{"formula": "L21 AlCo2Ta", "case": "ε_biax = -1.5% in the (001) plane", "xc": "r²SCAN", "net magnetic moment μ [μB/atom]": 0.50, "experiment": "unstrained AlCo2Ta (L2_1, Fm-3m): saturation moment per atom = 0.375 μB"}
{"formula": "ordered Sr0.75Ca0.25Se2", "sg": "#3", "xc": "PET-MAD-S 1.6+D3(BJ) (machine-learned potential)", "lowest zone-center optical phonon frequency (negative if imaginary) [cm⁻¹]": 52.26}
{"formula": "GaCo3Sc2", "sg": "#166", "case": "-0.5% uniaxial strain parallel to [1-100]", "xc": "r²SCAN", "remark": "without LO-TO splitting", "highest optical phonon frequency at Γ [cm⁻¹]": 342}
{"formula": "Ga5InP5Sb", "sg": "#156", "xc": "PBEsol", "remark": "without LO-TO splitting", "highest optical phonon frequency at Γ [cm⁻¹]": 370}
{"formula": "WSiC2", "sg": "#160", "xc": "PBEsol", "orientation-averaged ρλ product [10⁻¹⁶ Ω m²]": 15.73, "product of resistivity and electron mean free path in the ab plane [10⁻¹⁶ Ω m²]": 13.57, "(ρλ)_c [10⁻¹⁶ Ω m²]": 23.05, "polycrystalline Poisson's ratio ν (Hill average)": 0.289, "longitudinal wave speed cL in a polycrystal [km s⁻¹]": 6.740, "vt (polycrystal) [km s⁻¹]": 3.674}
{"formula": "LiScIrSb", "sg": "F-43m", "xc": "WC", "electron effective mass [mₑ]": 0.71}
{"formula": "AlCd2Ca3", "sg": "#123", "xc": "r²SCAN", "DOS within ~0.4 eV of EF [states/eV per atom]": 0.533, "max. Γ phonon freq. (computed cell) [cm⁻¹]": 214.2}
{"formula": "TlNaI2", "sg": "#160", "xc": "HSE06+BSE", "refractive index at 589 nm including excitonic effects": 2.451}